ordered Mg0.75Cd0.25B2 (P6/mmm)
functional: HSE06
remark: doubtful: it includes the strain energy of another functional's geometry
E_mix (ref. MgB2 and CdB2, both P6/mmm): 7.014 meV atom⁻¹